Relaxed structures from a DFT study of CH3 adsorbed on Si-terminated CoSi2(111) precovered with 2.7 Me-amd per nm²

They can include metastable forms and reference structures, such as a clean host or a free molecule. Learned potentials proposed many of the starting structures, and made any amorphous part.

A slab (C17Co48H39N8Si96), relaxed in rev-vdW-DF2 with the first 72 atoms held:
208
Lattice="13.1029 0 0 -6.5515 11.3475 0 0 0 27.5" pbc="T T F"
Si 4.368 0 6
Si 10.919 0 6
Si 1.092 1.891 6
Si 7.643 1.891 6
Si -2.184 3.783 6
Si 4.368 3.783 6
Si 1.092 5.674 6
Si 7.643 5.674 6
Si -2.184 7.565 6
Si 4.368 7.565 6
Si -5.46 9.456 6
Si 1.092 9.456 6
Co 2.184 0 6.772
Co 8.735 0 6.772
Co -1.092 1.891 6.772
Co 5.46 1.891 6.772
Co 2.184 3.783 6.772
Co 8.735 3.783 6.772
Co -1.092 5.674 6.772
Co 5.459 5.674 6.772
Co -4.368 7.565 6.772
Co 2.184 7.565 6.772
Co -1.092 9.456 6.772
Co 5.459 9.456 6.772
Si 0 0 7.544
Si 6.551 0 7.544
Si 3.276 1.891 7.544
Si 9.827 1.891 7.544
Si 0 3.783 7.544
Si 6.551 3.783 7.544
Si -3.276 5.674 7.544
Si 3.276 5.674 7.544
Si 0 7.565 7.544
Si 6.551 7.565 7.544
Si -3.276 9.456 7.544
Si 3.276 9.456 7.544
Si 2.184 0 9.088
Si 8.735 0 9.088
Si -1.092 1.891 9.088
Si 5.46 1.891 9.088
Si 2.184 3.783 9.088
Si 8.735 3.783 9.088
Si -1.092 5.674 9.088
Si 5.459 5.674 9.088
Si -4.368 7.565 9.088
Si 2.184 7.565 9.088
Si -1.092 9.456 9.088
Si 5.459 9.456 9.088
Co 0 0 9.861
Co 6.551 0 9.861
Co 3.276 1.891 9.861
Co 9.827 1.891 9.861
Co 0 3.783 9.861
Co 6.551 3.783 9.861
Co -3.276 5.674 9.861
Co 3.276 5.674 9.861
Co 0 7.565 9.861
Co 6.551 7.565 9.861
Co -3.276 9.456 9.861
Co 3.276 9.456 9.861
Si 4.368 0 10.633
Si 10.919 0 10.633
Si 1.092 1.891 10.633
Si 7.643 1.891 10.633
Si -2.184 3.783 10.633
Si 4.368 3.783 10.633
Si 1.092 5.674 10.633
Si 7.643 5.674 10.633
Si -2.184 7.565 10.633
Si 4.368 7.565 10.633
Si -5.46 9.456 10.633
Si 1.092 9.456 10.633
Si 13.071 0.002 12.172
Si 3.276 1.906 12.167
Si 9.851 1.918 12.171
Si 0.014 3.774 12.174
Si 6.559 3.76 12.173
Si 3.257 5.672 12.174
Si 9.809 5.681 12.177
Si 0.005 7.58 12.175
Si 6.557 7.585 12.176
Si -3.262 9.445 12.171
Si 3.272 9.431 12.173
Si -0.028 11.337 12.177
Co 10.87 0.001 12.947
Co 1.095 1.863 12.935
Co 7.68 1.854 12.929
Co -2.158 3.824 12.947
Co 7.602 5.67 12.938
Co -5.441 9.498 12.941
Co 4.325 0.006 12.969
Co 4.383 3.803 12.968
Co 1.065 5.674 12.963
Co -2.17 7.545 12.97
Co 4.384 7.537 12.967
Co 1.09 9.474 12.973
Si 5.469 1.887 13.621
Si 2.186 3.777 13.649
Si 8.729 7.572 13.637
Si 5.457 9.458 13.639
Si 12.009 1.888 13.664
Si 8.738 3.782 13.659
Si 2.184 7.564 13.656
Si -1.106 9.463 13.675
Si 2.181 0.016 13.787
Si -1.079 5.69 13.802
Si 5.451 5.671 13.8
Si 2.172 11.326 13.785
Si 7.695 1.831 15.214
Si 1.109 1.862 15.226
Si -2.142 3.831 15.23
Si 7.599 5.673 15.22
Si -5.4 9.496 15.235
Si 4.273 11.305 15.242
Si 4.266 0.043 15.3
Si 4.362 3.824 15.3
Si 1.051 5.69 15.293
Si -2.13 7.532 15.301
Si 4.381 7.499 15.298
Si 1.1 9.48 15.304
Co 5.499 1.91 15.863
Co 2.161 3.776 15.906
Co -4.341 7.553 15.898
Co 2.186 7.564 15.915
Co 5.475 9.422 15.902
Co -1.124 9.477 15.941
Co 11.988 1.859 15.951
Co 8.757 3.776 15.954
Co 2.136 0.066 16.289
Co 5.489 5.677 16.328
Co 2.164 11.34 16.33
Co -1.08 5.663 16.353
Si 6.62 3.694 16.522
Si 6.423 11.304 16.502
Si 6.428 0.008 16.571
Si 9.878 1.963 16.571
Si 0.051 3.679 16.561
Si 9.733 5.679 16.565
Si 6.643 7.662 16.577
Si 3.226 5.659 16.718
Si 0.028 7.633 16.724
Si -3.291 9.448 16.698
Si 3.32 9.399 16.699
Si 3.381 2.001 16.792
N 1.707 0.059 18.289
N 8.82 0.194 18.343
H 7.585 1.897 18.344
H 10.913 3.741 18.346
N 5.631 5.532 18.35
H 7.731 5.644 18.324
H 0.955 2.022 18.373
N -1.167 5.579 18.378
N 3.342 5.44 18.536
N -3.669 9.43 18.497
N 3.527 9.621 18.507
C 3.905 2.09 18.65
H 1.293 5.179 18.618
H -2.682 7.619 18.63
N -0.088 7.601 18.555
H 4.648 7.879 18.574
H 0.742 9.5 18.615
H 4.758 2.781 18.712
C 0.978 1.118 18.997
H 4.255 1.092 18.964
C -4.448 10.383 19.037
C 8.107 1.252 19.061
C -1.764 4.439 19.075
C 4.555 5.409 19.116
C 6.913 5.578 19.05
C -0.668 6.539 19.146
C 2.979 10.703 19.089
H -0.075 0.839 19.191
H 3.11 2.435 19.325
C 2.133 5.269 19.317
C -3.257 8.281 19.284
C 0.411 8.73 19.322
C 4.307 8.659 19.266
H 8.79 1.894 19.647
H -4.119 7.697 19.65
H 7.346 0.83 19.746
H -1.012 3.884 19.67
H 7.085 4.674 19.664
H 6.978 6.464 19.711
H 5.211 9.113 19.71
H -2.581 4.752 19.752
H 2.156 4.344 19.919
H 1.458 1.372 19.955
H 1.954 6.129 19.985
H 1.269 8.452 19.961
H -0.376 9.183 19.952
H 3.709 8.18 20.063
H -2.63 8.58 20.142
C -4.847 10.284 20.489
C 4.683 5.251 20.609
C -0.741 6.441 20.648
H -5.883 10.618 20.63
C 3.151 10.944 20.566
H 10.167 0.581 20.738
H 5.182 4.298 20.849
H -4.761 9.259 20.864
H -0.27 5.508 20.996
H 5.303 6.055 21.034
H -1.788 6.408 20.987
H 3.776 10.182 21.04
H 3.712 5.263 21.112
H -0.245 7.282 21.142
H -4.205 10.927 21.115
H 2.176 10.96 21.078

A slab (C17Co48H39N8Si96), relaxed in rev-vdW-DF2 with the first 72 atoms held:
208
Lattice="13.1029 0 0 -6.5515 11.3475 0 0 0 27.5" pbc="T T F"
Si 4.368 0 6
Si 10.919 0 6
Si 1.092 1.891 6
Si 7.643 1.891 6
Si -2.184 3.783 6
Si 4.368 3.783 6
Si 1.092 5.674 6
Si 7.643 5.674 6
Si -2.184 7.565 6
Si 4.368 7.565 6
Si -5.46 9.456 6
Si 1.092 9.456 6
Co 2.184 0 6.772
Co 8.735 0 6.772
Co -1.092 1.891 6.772
Co 5.46 1.891 6.772
Co 2.184 3.783 6.772
Co 8.735 3.783 6.772
Co -1.092 5.674 6.772
Co 5.459 5.674 6.772
Co -4.368 7.565 6.772
Co 2.184 7.565 6.772
Co -1.092 9.456 6.772
Co 5.459 9.456 6.772
Si 0 0 7.544
Si 6.551 0 7.544
Si 3.276 1.891 7.544
Si 9.827 1.891 7.544
Si 0 3.783 7.544
Si 6.551 3.783 7.544
Si -3.276 5.674 7.544
Si 3.276 5.674 7.544
Si 0 7.565 7.544
Si 6.551 7.565 7.544
Si -3.276 9.456 7.544
Si 3.276 9.456 7.544
Si 2.184 0 9.088
Si 8.735 0 9.088
Si -1.092 1.891 9.088
Si 5.46 1.891 9.088
Si 2.184 3.783 9.088
Si 8.735 3.783 9.088
Si -1.092 5.674 9.088
Si 5.459 5.674 9.088
Si -4.368 7.565 9.088
Si 2.184 7.565 9.088
Si -1.092 9.456 9.088
Si 5.459 9.456 9.088
Co 0 0 9.861
Co 6.551 0 9.861
Co 3.276 1.891 9.861
Co 9.827 1.891 9.861
Co 0 3.783 9.861
Co 6.551 3.783 9.861
Co -3.276 5.674 9.861
Co 3.276 5.674 9.861
Co 0 7.565 9.861
Co 6.551 7.565 9.861
Co -3.276 9.456 9.861
Co 3.276 9.456 9.861
Si 4.368 0 10.633
Si 10.919 0 10.633
Si 1.092 1.891 10.633
Si 7.643 1.891 10.633
Si -2.184 3.783 10.633
Si 4.368 3.783 10.633
Si 1.092 5.674 10.633
Si 7.643 5.674 10.633
Si -2.184 7.565 10.633
Si 4.368 7.565 10.633
Si -5.46 9.456 10.633
Si 1.092 9.456 10.633
Si 6.534 0.042 12.178
Si 3.268 1.881 12.168
Si 9.839 1.881 12.188
Si -0.013 3.766 12.177
Si 6.565 3.78 12.174
Si 9.823 5.641 12.166
Si 3.292 5.689 12.18
Si -0.007 7.554 12.157
Si 6.579 7.572 12.186
Si 3.278 9.446 12.165
Si -3.319 9.473 12.183
Si -6.546 11.34 12.174
Co 4.375 3.763 12.906
Co 1.092 5.675 12.934
Co -2.211 7.545 12.877
Co 1.085 9.47 12.901
Co 4.377 11.305 12.936
Co 4.329 0.005 12.993
Co 1.104 1.859 12.969
Co 7.667 1.928 12.978
Co 10.901 3.776 12.999
Co 7.658 5.644 12.974
Co 4.396 7.591 12.976
Co -5.478 9.493 13.048
Si 12.014 1.875 13.649
Si 2.187 3.782 13.622
Si 5.462 5.666 13.64
Si 2.18 7.578 13.634
Si -1.099 9.436 13.552
Si 8.727 0.004 13.67
Si 5.46 1.887 13.709
Si -1.09 5.685 13.667
Si 8.733 7.55 13.656
Si 8.758 3.791 13.845
Si 5.46 9.457 13.814
Si 2.174 0.017 13.853
Si 4.387 3.767 15.196
Si -2.218 7.567 15.16
Si 1.03 9.473 15.185
Si 4.353 11.326 15.212
Si 4.304 0.058 15.326
Si 1.122 1.941 15.3
Si 7.66 1.952 15.287
Si -2.161 3.893 15.345
Si 7.691 5.633 15.306
Si 1.101 5.706 15.274
Si 4.422 7.593 15.294
Si 7.596 9.508 15.368
Co -1.173 9.478 15.784
Co -1.11 1.932 15.908
Co 2.218 3.824 15.873
Co 5.492 5.655 15.904
Co -1.045 5.806 15.945
Co 2.213 7.6 15.9
Co 8.693 7.582 15.929
Co 8.698 0.02 15.975
Co 5.496 1.857 16.02
Co 2.17 0.048 16.385
Co 8.781 3.821 16.379
Co 5.428 9.511 16.365
Si 9.88 1.818 16.548
Si -0.078 0.142 16.59
Si 6.449 3.774 16.643
Si 3.305 5.694 16.558
Si -3.242 9.376 16.554
Si 3.135 9.482 16.55
Si 3.311 2.014 16.727
Si 0.025 3.837 16.722
Si -3.211 5.808 16.729
Si 6.545 7.529 16.704
Si 0.019 7.769 16.706
Si -0.017 11.207 16.742
N 2.145 0.018 18.416
H 10.946 0.08 18.435
H 7.804 1.902 18.384
N 8.872 3.7 18.396
H -5.252 9.447 18.43
N 5.103 9.45 18.369
N 3.144 2.085 18.546
H 1.434 6.508 18.523
N 6.222 7.442 18.509
N 0.405 8.323 18.493
C -0.039 3.668 18.634
H 4.185 3.886 18.58
N -3.156 5.727 18.555
H 7.307 5.679 18.621
H -2.328 7.632 18.618
N -0.193 10.633 18.563
H 5.621 1.219 18.783
H 0.383 2.691 18.916
H -1.091 3.7 18.959
C 8.276 2.574 19.108
H 0.523 4.47 19.135
C 9.46 4.621 19.15
C 5.473 8.399 19.088
C -4.93 10.212 19.142
C 4.476 10.556 19.098
C 2.553 1.039 19.156
C 1.053 7.242 19.248
C 0.085 9.454 19.152
C 3.668 3.221 19.288
C 6.679 6.294 19.274
C -2.612 6.836 19.321
C 5.819 0.345 19.421
H 3.452 10.31 19.438
H 5.84 5.657 19.609
H 9.027 1.985 19.669
H 7.497 2.913 19.817
H 2.866 3.805 19.771
H 1.922 7.614 19.815
H -4.154 9.754 19.787
H -5.793 10.479 19.779
H 4.867 0.041 19.884
H -1.715 6.543 19.89
H 0.364 6.719 19.933
H -3.36 7.255 20.019
H 5.077 10.855 19.977
H 4.402 2.909 20.053
H 6.523 0.637 20.218
H 7.274 6.602 20.153
C 5.111 8.256 20.544
C 2.34 1.049 20.648
C 9.571 4.447 20.642
C 0.032 9.42 20.665
H 4.949 7.202 20.803
H 4.2 8.814 20.787
H 1.261 1.007 20.872
H 10.07 3.494 20.877
H -0.958 9.749 21.016
H 2.799 0.169 21.125
H 2.749 1.949 21.116
H 8.574 4.41 21.109
H -2.962 5.254 21.109
H 0.214 8.423 21.068
H 0.769 10.112 21.103
H 5.919 8.635 21.194

A slab (C17Co48H39N8Si96), relaxed in rev-vdW-DF2 with the first 72 atoms held:
208
Lattice="13.1029 0 0 -6.5515 11.3475 0 0 0 27.5" pbc="T T F"
Si 4.368 0 6
Si 10.919 0 6
Si 1.092 1.891 6
Si 7.643 1.891 6
Si -2.184 3.783 6
Si 4.368 3.783 6
Si 1.092 5.674 6
Si 7.643 5.674 6
Si -2.184 7.565 6
Si 4.368 7.565 6
Si -5.46 9.456 6
Si 1.092 9.456 6
Co 2.184 0 6.772
Co 8.735 0 6.772
Co -1.092 1.891 6.772
Co 5.46 1.891 6.772
Co 2.184 3.783 6.772
Co 8.735 3.783 6.772
Co -1.092 5.674 6.772
Co 5.459 5.674 6.772
Co -4.368 7.565 6.772
Co 2.184 7.565 6.772
Co -1.092 9.456 6.772
Co 5.459 9.456 6.772
Si 0 0 7.544
Si 6.551 0 7.544
Si 3.276 1.891 7.544
Si 9.827 1.891 7.544
Si 0 3.783 7.544
Si 6.551 3.783 7.544
Si -3.276 5.674 7.544
Si 3.276 5.674 7.544
Si 0 7.565 7.544
Si 6.551 7.565 7.544
Si -3.276 9.456 7.544
Si 3.276 9.456 7.544
Si 2.184 0 9.088
Si 8.735 0 9.088
Si -1.092 1.891 9.088
Si 5.46 1.891 9.088
Si 2.184 3.783 9.088
Si 8.735 3.783 9.088
Si -1.092 5.674 9.088
Si 5.459 5.674 9.088
Si -4.368 7.565 9.088
Si 2.184 7.565 9.088
Si -1.092 9.456 9.088
Si 5.459 9.456 9.088
Co 0 0 9.861
Co 6.551 0 9.861
Co 3.276 1.891 9.861
Co 9.827 1.891 9.861
Co 0 3.783 9.861
Co 6.551 3.783 9.861
Co -3.276 5.674 9.861
Co 3.276 5.674 9.861
Co 0 7.565 9.861
Co 6.551 7.565 9.861
Co -3.276 9.456 9.861
Co 3.276 9.456 9.861
Si 4.368 0 10.633
Si 10.919 0 10.633
Si 1.092 1.891 10.633
Si 7.643 1.891 10.633
Si -2.184 3.783 10.633
Si 4.368 3.783 10.633
Si 1.092 5.674 10.633
Si 7.643 5.674 10.633
Si -2.184 7.565 10.633
Si 4.368 7.565 10.633
Si -5.46 9.456 10.633
Si 1.092 9.456 10.633
Si 6.518 0.017 12.179
Si 3.277 1.887 12.168
Si 9.8 1.919 12.187
Si 6.551 3.748 12.174
Si 0.015 3.771 12.177
Si 3.266 5.65 12.17
Si -3.255 5.685 12.168
Si 0.016 7.58 12.174
Si 6.564 7.581 12.171
Si -3.247 9.465 12.183
Si 3.26 9.461 12.16
Si 6.514 11.337 12.17
Co 10.863 0.015 12.946
Co 1.093 1.844 12.924
Co -2.161 3.819 12.944
Co 7.649 5.66 12.887
Co 4.363 7.564 12.913
Co 1.089 9.497 12.948
Co 4.349 0.039 13.013
Co 7.62 1.86 13.02
Co 4.381 3.75 12.972
Co 1.071 5.671 12.978
Co -2.156 7.552 12.977
Co -5.441 9.484 12.956
Si 2.18 3.764 13.636
Si 5.465 5.669 13.61
Si -4.362 7.564 13.628
Si 2.184 7.577 13.623
Si 5.447 9.461 13.619
Si 11.998 1.895 13.653
Si 8.734 3.786 13.661
Si -1.089 9.466 13.677
Si 8.716 0.001 13.806
Si 5.455 1.896 13.842
Si -1.07 5.684 13.808
Si -4.366 11.341 13.784
Si 1.081 1.828 15.193
Si -2.156 3.845 15.228
Si 7.644 5.674 15.166
Si 4.383 7.558 15.238
Si 4.294 11.316 15.233
Si 4.327 0.009 15.324
Si 7.613 1.872 15.335
Si 4.397 3.81 15.297
Si 1.091 5.704 15.322
Si -2.12 7.511 15.306
Si -5.39 9.466 15.268
Si 1.129 9.468 15.258
Co 2.166 3.761 15.893
Co 8.734 3.778 15.945
Co 5.482 5.696 15.869
Co -4.323 7.543 15.892
Co 2.215 7.588 15.874
Co -1.089 9.452 15.949
Co 5.508 9.455 15.874
Co 11.998 1.88 15.95
Co 2.171 0.013 16.333
Co 2.195 11.33 16.333
Co 5.461 1.902 16.367
Co -1.071 5.652 16.354
Si 9.882 1.976 16.528
Si 0.057 3.68 16.537
Si 6.595 7.554 16.539
Si 6.432 11.333 16.536
Si 3.212 1.981 16.551
Si 9.72 5.662 16.608
Si -0.038 11.246 16.603
Si 6.584 3.881 16.691
Si 3.285 5.673 16.724
Si 0.065 7.619 16.712
Si -3.25 9.397 16.702
Si 3.356 9.387 16.679
N 9.005 0.201 18.34
N -4.757 11.304 18.335
H 4.464 0.035 18.45
H 1.102 1.939 18.4
H 7.82 1.918 18.378
N 5.299 1.955 18.402
H 10.889 3.78 18.383
N -1.011 5.503 18.376
N 6.408 3.967 18.512
N 0.112 7.506 18.537
H 4.738 7.821 18.536
N -3.603 9.316 18.503
N 3.666 9.6 18.475
C 3.152 5.381 18.623
H 7.597 5.674 18.551
H -2.491 7.572 18.639
H 0.854 9.442 18.638
H 3.477 4.351 18.838
H 2.093 5.469 18.911
C 4.763 0.821 19.149
C 1.166 1.065 19.061
C 8.393 1.305 19.075
C 5.727 2.982 19.127
C -1.628 4.383 19.087
C -0.388 6.402 19.127
C -4.382 10.258 19.064
C 3.2 10.718 19.058
H 3.749 6.084 19.221
C 4.508 8.663 19.201
C 6.996 5.074 19.251
C -3.144 8.175 19.279
C 0.658 8.602 19.319
H 0.136 0.828 19.386
H -0.874 3.716 19.547
H 5.475 9.115 19.489
H 9.141 1.966 19.552
H -3.979 7.524 19.595
H 6.229 5.737 19.688
H 5.525 0.389 19.828
H 3.884 1.097 19.757
H 1.608 8.33 19.811
H 7.711 0.93 19.862
H 1.757 1.355 19.949
H -2.313 4.736 19.881
H 7.668 4.715 20.051
H 4.004 8.268 20.101
H -0.059 8.953 20.083
H -2.574 8.493 20.17
C -4.773 10.111 20.512
C 3.508 11.012 20.503
H 10.493 0.672 20.6
C 5.487 3.041 20.612
C -0.251 6.216 20.616
H -5.693 10.661 20.736
H 4.431 2.83 20.837
H 0.07 5.191 20.845
H -4.93 9.055 20.766
H 4.211 10.292 20.931
H 5.733 4.023 21.026
H 0.48 6.908 21.045
H 6.089 2.281 21.14
H -1.217 6.374 21.126
H 2.59 11 21.112
H -3.981 10.495 21.178

A slab (C17Co48H39N8Si96), relaxed in rev-vdW-DF2 with the first 72 atoms held:
208
Lattice="13.1029 0 0 -6.5515 11.3475 0 0 0 27.5" pbc="T T F"
Si 4.368 0 6
Si 10.919 0 6
Si 1.092 1.891 6
Si 7.643 1.891 6
Si -2.184 3.783 6
Si 4.368 3.783 6
Si 1.092 5.674 6
Si 7.643 5.674 6
Si -2.184 7.565 6
Si 4.368 7.565 6
Si -5.46 9.456 6
Si 1.092 9.456 6
Co 2.184 0 6.772
Co 8.735 0 6.772
Co -1.092 1.891 6.772
Co 5.46 1.891 6.772
Co 2.184 3.783 6.772
Co 8.735 3.783 6.772
Co -1.092 5.674 6.772
Co 5.459 5.674 6.772
Co -4.368 7.565 6.772
Co 2.184 7.565 6.772
Co -1.092 9.456 6.772
Co 5.459 9.456 6.772
Si 0 0 7.544
Si 6.551 0 7.544
Si 3.276 1.891 7.544
Si 9.827 1.891 7.544
Si 0 3.783 7.544
Si 6.551 3.783 7.544
Si -3.276 5.674 7.544
Si 3.276 5.674 7.544
Si 0 7.565 7.544
Si 6.551 7.565 7.544
Si -3.276 9.456 7.544
Si 3.276 9.456 7.544
Si 2.184 0 9.088
Si 8.735 0 9.088
Si -1.092 1.891 9.088
Si 5.46 1.891 9.088
Si 2.184 3.783 9.088
Si 8.735 3.783 9.088
Si -1.092 5.674 9.088
Si 5.459 5.674 9.088
Si -4.368 7.565 9.088
Si 2.184 7.565 9.088
Si -1.092 9.456 9.088
Si 5.459 9.456 9.088
Co 0 0 9.861
Co 6.551 0 9.861
Co 3.276 1.891 9.861
Co 9.827 1.891 9.861
Co 0 3.783 9.861
Co 6.551 3.783 9.861
Co -3.276 5.674 9.861
Co 3.276 5.674 9.861
Co 0 7.565 9.861
Co 6.551 7.565 9.861
Co -3.276 9.456 9.861
Co 3.276 9.456 9.861
Si 4.368 0 10.633
Si 10.919 0 10.633
Si 1.092 1.891 10.633
Si 7.643 1.891 10.633
Si -2.184 3.783 10.633
Si 4.368 3.783 10.633
Si 1.092 5.674 10.633
Si 7.643 5.674 10.633
Si -2.184 7.565 10.633
Si 4.368 7.565 10.633
Si -5.46 9.456 10.633
Si 1.092 9.456 10.633
Si 6.537 0.031 12.168
Si 3.248 1.904 12.182
Si 9.819 1.899 12.182
Si -0.011 3.769 12.173
Si 6.562 3.802 12.177
Si 3.292 5.644 12.155
Si -3.253 5.652 12.183
Si -0.043 7.554 12.161
Si 6.561 7.559 12.17
Si -3.271 9.47 12.187
Si 3.293 9.491 12.159
Si 6.549 11.311 12.185
Co 1.041 1.869 12.943
Co 1.085 5.66 12.909
Co 4.37 7.574 12.915
Co 1.071 9.473 12.878
Co 4.372 0.048 12.95
Co 10.935 0.026 13.001
Co 7.618 1.902 12.975
Co -2.156 3.768 12.999
Co 4.386 3.757 12.996
Co 7.673 5.7 12.97
Co -2.218 7.564 12.992
Co 7.655 9.413 12.969
Si 2.168 7.58 13.485
Si 8.725 -0.001 13.636
Si 5.471 5.681 13.63
Si -1.096 9.469 13.642
Si 2.173 3.767 13.65
Si 8.743 3.786 13.664
Si -1.083 5.682 13.718
Si 5.453 9.453 13.709
Si -4.376 11.341 13.681
Si 5.47 1.9 13.823
Si 11.998 1.895 13.833
Si -4.36 7.554 13.832
Si 4.389 0.036 15.236
Si 1.03 1.872 15.236
Si 1.136 5.633 15.211
Si 4.391 7.547 15.22
Si 1.095 9.415 15.158
Si 10.926 0.048 15.332
Si 7.613 1.899 15.306
Si 4.419 3.749 15.345
Si -2.12 3.777 15.335
Si 7.711 5.699 15.307
Si -2.224 7.533 15.325
Si 7.642 9.387 15.264
Co 2.221 7.513 15.692
Co 2.205 3.724 15.917
Co 8.775 3.774 15.924
Co 5.514 5.667 15.878
Co -1.103 9.431 15.915
Co 2.171 11.319 15.896
Co -1.021 5.727 16.023
Co 5.409 9.466 16.024
Co -4.38 11.32 15.976
Co 5.476 1.843 16.351
Co -1.064 1.918 16.37
Co 8.72 7.564 16.38
Si 3.177 1.865 16.587
Si 6.415 7.556 16.634
Si -3.208 9.533 16.582
Si 0.066 11.205 16.574
Si 6.592 11.25 16.606
Si 9.774 1.864 16.705
Si 6.603 3.816 16.709
Si 0.106 3.906 16.66
Si -3.223 5.62 16.739
Si 3.291 5.668 16.653
Si 0.197 7.654 16.695
Si 3.152 9.356 16.654
N -0.973 1.722 18.387
N 5.276 1.824 18.366
H 1.123 1.909 18.402
N -4.324 7.716 18.402
H -5.44 9.498 18.389
H -2.158 11.261 18.365
N 9.836 1.582 18.521
N 6.324 3.866 18.523
N 0.595 8.156 18.489
N 2.806 9.071 18.491
H 7.766 1.472 18.561
H -2.035 4.003 18.61
C 3.206 5.654 18.569
H 7.231 5.727 18.591
N -3.142 5.75 18.564
H -1.468 7.97 18.668
H 4.638 10.048 18.701
H 3.628 4.705 18.933
H 2.151 5.712 18.887
H 3.775 6.496 18.995
C 4.706 0.683 19.082
C 11.039 1.559 19.127
C 0.295 1.807 19.114
C 5.674 2.845 19.114
C 1.732 8.536 19.105
C -4.986 8.811 19.112
C -3.708 6.817 19.16
C 8.601 1.433 19.271
C -2.477 4.708 19.323
C 6.789 5.008 19.291
C -0.591 7.955 19.33
C 3.944 9.469 19.328
H 0.49 0.904 19.721
H 3.817 0.963 19.678
H 4.509 8.594 19.701
H -4.277 9.396 19.727
H 5.451 0.223 19.761
H 8.541 0.456 19.785
H 0.319 2.691 19.781
H 5.962 5.524 19.808
H 7.31 8.436 19.77
H -1.651 5.1 19.943
H -0.575 6.987 19.86
H 8.466 2.241 20.013
H 9.92 4.158 19.972
H 7.557 4.719 20.031
H -0.713 8.771 20.063
H 3.627 10.084 20.185
C 11.14 1.408 20.623
C 5.427 2.855 20.6
C 1.802 8.378 20.609
C -3.659 6.97 20.659
H 4.346 2.788 20.806
H 11.815 0.581 20.887
H -3.165 7.915 20.936
H 2.807 8.067 20.918
H 1.095 7.624 20.965
H 10.166 1.222 21.087
H 5.897 1.982 21.079
H 11.566 2.32 21.073
H 5.81 3.759 21.079
H -3.125 6.147 21.142
H 8.426 7.013 21.076
H 1.575 9.328 21.125
